Relaxed structures from a DFT study of Ti on C's site at the Lomer edge dislocation in C (Fd-3m)

They can include metastable forms and reference structures, such as a clean host or a free molecule. Learned potentials proposed many of the starting structures, and made any amorphous part.

The defect in the dipole's cell (C559Ti, charge -2), relaxed in r2SCAN:
560
Lattice="12.608 -12.6352 -1.2587 12.6073 12.6352 1.2585 0 0 10.0687" pbc="T T T"
C 12.635 -11.259 -0.003
C 13.994 -10.376 -0.002
C 11.499 -10.312 0.001
C 12.911 -7.663 -0.002
C 15.44 -7.695 0.001
C 7.975 -7.573 -0.006
C 10.438 -7.63 -0.004
C 11.684 -6.758 -0.003
C 14.183 -6.772 0
C 16.734 -6.799 0.005
C 9.221 -6.744 -0.004
C 5.483 -4.236 -0.003
C 7.959 -4.235 -0.003
C 10.388 -4.135 -0.002
C 12.843 -4.073 -0.001
C 17.935 -4.094 0.011
C 15.37 -4.044 -0.001
C 20.584 -3.997 0.042
C 6.722 -3.437 -0.003
C 4.316 -3.308 -0.003
C 9.127 -3.307 -0.002
C 11.54 -3.192 -0.001
C 14.026 -3.152 0
C 16.575 -3.109 -0.002
C 22.046 -3.045 0.002
C 5.926 -0.85 -0.002
C 7.52 -0.85 -0.002
C 1.017 -0.461 -0.004
C 3.512 -0.543 -0.002
C 9.938 -0.544 -0.001
C 12.441 -0.469 0
C 14.954 -0.42 0.003
C 23.737 -0.388 -0.008
C 17.466 -0.284 -0.006
C 19.146 -3.284 0.172
C 22.166 -2.127 1.238
C 21.16 -1.048 1.182
C 18.253 1.651 1.249
C 20.435 1.674 1.244
C 19.337 2.611 1.247
C 12.493 -12.15 1.255
C 14.074 -9.482 1.258
C 11.579 -9.428 1.257
C 12.874 -8.556 1.258
C 15.41 -8.605 1.261
C 10.406 -8.498 1.254
C 6.721 -5.906 1.254
C 9.219 -5.897 1.255
C 11.678 -5.876 1.257
C 14.175 -5.867 1.261
C 16.72 -5.889 1.281
C 19.309 -5.869 1.273
C 5.47 -5.072 1.255
C 7.972 -5.071 1.255
C 10.427 -5.005 1.256
C 12.893 -4.969 1.259
C 15.418 -4.958 1.265
C 17.968 -4.97 1.285
C 6.723 -2.628 1.256
C 4.384 -2.441 1.256
C 9.061 -2.44 1.257
C 11.448 -2.297 1.258
C 13.935 -2.255 1.26
C 18.968 -2.273 1.255
C 16.476 -2.203 1.26
C 5.64 -1.678 1.256
C 7.806 -1.677 1.257
C 3.329 -1.433 1.256
C 10.119 -1.434 1.258
C 12.58 -1.361 1.259
C 15.086 -1.319 1.26
C 17.652 -1.268 1.252
C 23.593 -1.293 1.252
C 5.175 1.189 1.258
C 8.271 1.191 1.259
C 2.549 1.314 1.257
C 10.901 1.314 1.259
C 13.432 1.365 1.259
C 15.898 1.441 1.262
C 22.796 1.477 1.255
C 6.722 2.075 1.26
C 3.981 2.184 1.259
C 9.464 2.188 1.259
C 12.063 2.258 1.259
C 14.571 2.304 1.261
C 16.984 2.425 1.253
C 21.697 2.447 1.25
C 5.42 4.898 1.263
C 8.011 4.906 1.263
C 10.601 4.953 1.26
C 13.14 4.972 1.257
C 15.617 4.998 1.255
C 18.077 5.059 1.253
C 6.711 5.84 1.266
C 9.295 5.86 1.264
C 11.86 5.87 1.258
C 14.366 5.875 1.256
C 16.83 5.888 1.254
C 19.329 5.894 1.254
C 15.661 8.5 1.255
C 10.646 8.616 1.257
C 13.199 8.568 1.256
C 14.509 9.446 1.255
C 12.017 9.5 1.255
C 12.627 -11.263 2.513
C 13.991 -10.377 2.516
C 11.491 -10.32 2.515
C 12.911 -7.662 2.517
C 15.438 -7.698 2.525
C 7.974 -7.574 2.511
C 10.436 -7.63 2.513
C 11.683 -6.758 2.515
C 14.182 -6.773 2.52
C 16.73 -6.802 2.531
C 9.221 -6.744 2.513
C 5.483 -4.235 2.514
C 7.96 -4.235 2.514
C 10.39 -4.135 2.516
C 12.848 -4.073 2.519
C 15.381 -4.044 2.527
C 20.626 -3.951 2.511
C 6.721 -3.437 2.514
C 4.314 -3.308 2.514
C 9.129 -3.307 2.515
C 11.544 -3.192 2.517
C 14.037 -3.152 2.52
C 16.599 -3.107 2.529
C 22.023 -3.057 2.499
C 19.248 -3.004 2.532
C 5.925 -0.85 2.515
C 7.52 -0.85 2.516
C 1.005 -0.464 2.514
C 3.507 -0.544 2.515
C 9.94 -0.545 2.517
C 12.448 -0.471 2.517
C 14.974 -0.427 2.517
C 23.7 -0.404 2.512
C 17.585 -0.344 2.507
C 21.124 -0.294 2.464
C 5.006 0.311 2.516
C 8.441 0.312 2.517
C 2.407 0.428 2.516
C 11.043 0.428 2.517
C 13.573 0.475 2.518
C 16.085 0.539 2.514
C 22.609 0.584 2.52
C 18.539 0.811 2.497
C 20.159 0.834 2.493
C 6.721 2.998 2.52
C 4.044 3.087 2.519
C 9.397 3.093 2.519
C 11.98 3.154 2.517
C 14.485 3.194 2.516
C 16.919 3.293 2.511
C 21.75 3.307 2.51
C 19.333 3.421 2.508
C 5.405 3.967 2.521
C 8.031 3.973 2.521
C 10.635 4.039 2.518
C 13.18 4.075 2.516
C 15.653 4.127 2.513
C 18.091 4.221 2.511
C 20.572 4.225 2.51
C 16.831 6.736 2.513
C 9.296 6.783 2.528
C 11.861 6.78 2.516
C 14.368 6.759 2.514
C 15.621 7.629 2.514
C 8.017 7.719 2.536
C 10.608 7.701 2.516
C 13.15 7.671 2.515
C 14.606 10.341 2.514
C 12.123 10.398 2.513
C 13.48 11.282 2.513
C 17.969 -4.011 2.55
C 20.916 -1.174 3.741
C 12.485 -12.152 3.77
C 14.073 -9.483 3.775
C 11.577 -9.43 3.769
C 12.873 -8.557 3.773
C 15.409 -8.606 3.779
C 10.405 -8.499 3.769
C 6.721 -5.906 3.771
C 9.219 -5.897 3.772
C 11.68 -5.876 3.774
C 14.18 -5.865 3.78
C 16.735 -5.867 3.791
C 19.318 -5.845 3.784
C 5.47 -5.072 3.772
C 7.972 -5.071 3.772
C 10.429 -5.005 3.773
C 12.897 -4.968 3.777
C 15.426 -4.953 3.784
C 18.004 -4.922 3.796
C 6.722 -2.628 3.773
C 4.381 -2.441 3.773
C 9.064 -2.44 3.774
C 11.457 -2.297 3.775
C 13.961 -2.254 3.778
C 16.556 -2.193 3.782
C 22.088 -2.173 3.763
C 19.299 -2.078 3.777
C 5.638 -1.678 3.774
C 7.806 -1.677 3.774
C 3.323 -1.434 3.773
C 10.123 -1.433 3.775
C 12.591 -1.359 3.776
C 15.121 -1.311 3.778
C 23.544 -1.294 3.768
C 17.756 -1.201 3.777
C 5.174 1.189 3.776
C 8.272 1.19 3.776
C 2.546 1.313 3.775
C 10.903 1.313 3.776
C 13.435 1.363 3.775
C 15.913 1.429 3.771
C 22.773 1.455 3.768
C 18.25 1.651 3.762
C 20.428 1.664 3.76
C 6.722 2.075 3.778
C 3.979 2.183 3.777
C 9.464 2.188 3.777
C 12.065 2.258 3.775
C 14.576 2.299 3.772
C 16.986 2.423 3.767
C 21.688 2.439 3.766
C 19.335 2.608 3.762
C 5.419 4.897 3.784
C 8.013 4.906 3.782
C 10.602 4.951 3.779
C 13.139 4.972 3.774
C 15.617 4.998 3.771
C 18.078 5.058 3.769
C 6.712 5.842 3.785
C 9.299 5.858 3.781
C 11.86 5.87 3.775
C 14.367 5.875 3.772
C 16.83 5.888 3.771
C 19.329 5.894 3.77
C 15.658 8.5 3.773
C 10.643 8.618 3.769
C 13.194 8.568 3.773
C 14.505 9.446 3.773
C 12.006 9.497 3.77
C 12.628 -11.263 5.027
C 13.99 -10.378 5.031
C 11.492 -10.318 5.021
C 12.912 -7.661 5.032
C 15.442 -7.692 5.038
C 7.974 -7.573 5.027
C 10.437 -7.63 5.028
C 11.685 -6.757 5.031
C 14.185 -6.771 5.036
C 16.74 -6.788 5.043
C 9.221 -6.744 5.029
C 5.482 -4.235 5.031
C 7.96 -4.235 5.031
C 10.392 -4.134 5.032
C 12.855 -4.071 5.034
C 15.398 -4.036 5.04
C 20.638 -3.956 5.043
C 6.722 -3.437 5.031
C 4.313 -3.308 5.031
C 9.13 -3.307 5.032
C 11.548 -3.191 5.033
C 14.049 -3.149 5.036
C 16.63 -3.09 5.044
C 22.019 -3.074 5.03
C 19.32 -2.981 5.05
C 5.925 -0.85 5.032
C 7.52 -0.849 5.033
C 0.998 -0.467 5.03
C 3.505 -0.545 5.032
C 9.942 -0.545 5.034
C 12.451 -0.471 5.034
C 14.983 -0.424 5.034
C 23.685 -0.412 5.025
C 17.593 -0.32 5.036
C 21.079 -0.308 5.016
C 5.005 0.311 5.033
C 8.441 0.312 5.034
C 2.404 0.428 5.032
C 11.044 0.428 5.034
C 13.575 0.476 5.033
C 16.088 0.548 5.03
C 22.589 0.566 5.02
C 18.533 0.831 5.028
C 20.144 0.84 5.023
C 6.721 2.999 5.037
C 4.044 3.088 5.037
C 9.398 3.093 5.036
C 11.981 3.154 5.034
C 14.485 3.194 5.029
C 16.919 3.294 5.027
C 21.748 3.305 5.025
C 19.332 3.421 5.024
C 5.407 3.969 5.04
C 8.032 3.975 5.038
C 10.636 4.038 5.035
C 13.181 4.075 5.031
C 15.653 4.127 5.029
C 18.091 4.221 5.026
C 20.571 4.225 5.026
C 16.83 6.736 5.03
C 9.294 6.795 5.036
C 11.861 6.779 5.032
C 14.367 6.758 5.031
C 15.62 7.629 5.031
C 10.607 7.702 5.031
C 13.148 7.67 5.031
C 8.009 7.751 5.037
C 14.594 10.339 5.031
C 12.088 10.39 5.029
C 13.463 11.281 5.03
C 18.002 -3.973 5.051
C 12.494 -12.15 6.284
C 14.074 -9.482 6.289
C 11.58 -9.426 6.282
C 12.875 -8.555 6.286
C 15.41 -8.605 6.292
C 10.407 -8.496 6.284
C 6.721 -5.906 6.288
C 9.22 -5.897 6.288
C 11.682 -5.875 6.29
C 14.183 -5.863 6.294
C 16.743 -5.856 6.299
C 19.325 -5.839 6.303
C 5.47 -5.072 6.289
C 7.973 -5.071 6.289
C 10.43 -5.005 6.29
C 12.899 -4.967 6.292
C 15.433 -4.947 6.297
C 18.02 -4.9 6.31
C 6.722 -2.628 6.29
C 4.381 -2.441 6.29
C 9.064 -2.44 6.291
C 11.457 -2.297 6.291
C 13.96 -2.252 6.293
C 16.56 -2.184 6.3
C 22.101 -2.171 6.289
C 19.32 -2.089 6.345
C 5.639 -1.678 6.29
C 7.806 -1.677 6.291
C 3.324 -1.434 6.29
C 10.122 -1.433 6.291
C 12.591 -1.358 6.292
C 15.118 -1.306 6.293
C 23.549 -1.295 6.285
C 17.739 -1.184 6.306
C 20.939 -1.164 6.293
C 5.174 1.189 6.292
C 8.272 1.191 6.293
C 2.546 1.313 6.29
C 10.902 1.314 6.292
C 13.433 1.366 6.29
C 15.898 1.445 6.283
C 22.777 1.461 6.274
C 18.247 1.662 6.288
C 20.427 1.671 6.284
C 6.722 2.075 6.294
C 3.98 2.183 6.293
C 9.464 2.188 6.293
C 12.064 2.258 6.292
C 14.572 2.305 6.285
C 16.982 2.431 6.286
C 21.689 2.442 6.282
C 19.334 2.615 6.285
C 5.423 4.906 6.298
C 8.014 4.912 6.297
C 10.602 4.954 6.293
C 13.14 4.972 6.29
C 15.617 4.998 6.288
C 18.077 5.058 6.286
C 6.718 5.854 6.301
C 9.297 5.864 6.295
C 11.86 5.87 6.291
C 14.367 5.874 6.289
C 16.83 5.888 6.288
C 19.329 5.894 6.287
C 15.657 8.5 6.289
C 10.643 8.612 6.29
C 13.192 8.567 6.289
C 14.501 9.445 6.289
C 11.999 9.494 6.288
C 12.636 -11.259 7.543
C 13.994 -10.376 7.547
C 11.501 -10.31 7.535
C 12.911 -7.662 7.547
C 15.441 -7.694 7.549
C 7.976 -7.572 7.545
C 10.438 -7.629 7.545
C 11.684 -6.757 7.547
C 14.184 -6.772 7.55
C 9.222 -6.743 7.546
C 5.483 -4.236 7.548
C 7.96 -4.235 7.548
C 10.391 -4.134 7.548
C 12.852 -4.071 7.55
C 6.722 -3.437 7.548
C 4.315 -3.308 7.548
C 9.129 -3.307 7.549
C 11.545 -3.191 7.55
C 5.925 -0.85 7.549
C 7.52 -0.85 7.549
C 1.007 -0.464 7.546
C 3.508 -0.545 7.548
C 12.445 -0.469 7.55
C 14.967 -0.417 7.548
C 23.71 -0.402 7.538
C 17.517 -0.279 7.547
C 21.18 -0.254 7.531
C 5.006 0.311 7.55
C 2.407 0.428 7.548
C 13.57 0.477 7.549
C 16.068 0.568 7.53
C 22.618 0.592 7.517
C 18.52 0.833 7.548
C 20.168 0.844 7.545
C 14.485 3.194 7.548
C 16.917 3.297 7.546
C 21.752 3.311 7.54
C 19.332 3.426 7.544
C 13.18 4.075 7.549
C 15.652 4.128 7.548
C 18.09 4.223 7.545
C 20.573 4.228 7.544
C 16.83 6.735 7.547
C 11.862 6.778 7.55
C 14.368 6.758 7.548
C 15.62 7.629 7.547
C 13.149 7.669 7.548
C 14.596 10.339 7.547
C 12.093 10.39 7.546
C 13.465 11.28 7.546
C 16.736 -6.793 7.551
C 15.396 -4.034 7.554
C 18.018 -3.962 7.576
C 20.626 -3.946 7.572
C 14.042 -3.147 7.552
C 16.624 -3.082 7.562
C 22.038 -3.063 7.557
C 19.335 -3.005 7.594
C 9.939 -0.544 7.55
C 8.44 0.312 7.551
C 11.042 0.428 7.55
C 6.722 3.001 7.553
C 4.045 3.089 7.551
C 9.397 3.094 7.552
C 11.98 3.155 7.551
C 5.408 3.971 7.554
C 8.032 3.977 7.554
C 10.634 4.041 7.552
C 9.296 6.793 7.554
C 8.02 7.744 7.564
C 10.61 7.699 7.551
C 12.504 -12.148 8.804
C 14.075 -9.482 8.807
C 11.58 -9.427 8.804
C 12.875 -8.556 8.806
C 15.411 -8.604 8.809
C 10.408 -8.496 8.804
C 6.721 -5.906 8.805
C 9.219 -5.897 8.806
C 11.68 -5.876 8.807
C 14.178 -5.866 8.808
C 16.73 -5.876 8.804
C 19.312 -5.856 8.815
C 5.47 -5.072 8.806
C 7.972 -5.071 8.806
C 10.428 -5.005 8.807
C 12.894 -4.969 8.808
C 15.422 -4.954 8.809
C 17.99 -4.949 8.81
C 6.723 -2.628 8.807
C 4.385 -2.441 8.807
C 9.061 -2.44 8.808
C 11.448 -2.297 8.808
C 13.933 -2.25 8.809
C 16.492 -2.168 8.811
C 22.197 -2.134 8.803
C 5.64 -1.678 8.808
C 7.806 -1.677 8.808
C 3.33 -1.434 8.807
C 10.118 -1.433 8.808
C 12.578 -1.359 8.809
C 15.082 -1.314 8.81
C 23.603 -1.294 8.802
C 17.537 -1.089 8.796
C 21.211 -1.035 8.789
C 5.175 1.189 8.809
C 8.271 1.191 8.81
C 2.549 1.314 8.807
C 10.901 1.314 8.81
C 13.432 1.365 8.809
C 15.9 1.442 8.806
C 22.8 1.483 8.789
C 18.25 1.66 8.804
C 20.437 1.682 8.797
C 6.722 2.075 8.811
C 3.981 2.184 8.809
C 9.464 2.188 8.81
C 12.063 2.259 8.809
C 14.572 2.303 8.808
C 16.982 2.429 8.807
C 21.7 2.452 8.797
C 19.337 2.617 8.803
C 5.422 4.902 8.812
C 8.012 4.91 8.813
C 10.601 4.955 8.812
C 13.14 4.972 8.808
C 15.616 4.999 8.806
C 18.077 5.059 8.805
C 6.715 5.848 8.815
C 9.294 5.864 8.815
C 11.86 5.87 8.81
C 14.366 5.875 8.807
C 16.83 5.888 8.806
C 19.329 5.894 8.805
C 15.659 8.5 8.806
C 10.649 8.615 8.809
C 13.197 8.567 8.805
C 14.506 9.445 8.806
C 12.01 9.496 8.806
Ti 19.426 -1.573 9.488
C 21.306 -0.195 10.047
C 20.212 0.856 10.047
C 5.007 0.311 10.067
C 8.44 0.312 10.068
C 2.411 0.429 10.066
C 11.04 0.428 10.068
C 13.566 0.476 10.069
C 16.057 0.563 10.085
C 22.664 0.633 10.051
C 18.511 0.822 10.061
C 6.721 2.999 10.07
C 4.045 3.088 10.069
C 9.397 3.093 10.07
C 11.98 3.154 10.068
C 14.485 3.194 10.067
C 16.918 3.296 10.065
C 21.753 3.311 10.06
C 19.333 3.425 10.061
C 5.406 3.969 10.07
C 8.031 3.975 10.071
C 10.635 4.04 10.07
C 13.18 4.075 10.068
C 15.652 4.128 10.066
C 18.09 4.223 10.063
C 20.573 4.228 10.062
C 16.831 6.736 10.064
C 9.289 6.795 10.077
C 11.86 6.779 10.068
C 14.368 6.758 10.065
C 15.621 7.629 10.065
C 7.997 7.74 10.084
C 10.607 7.702 10.07
C 13.15 7.67 10.066
C 14.608 10.34 10.065
C 12.13 10.397 10.063
C 13.483 11.281 10.064
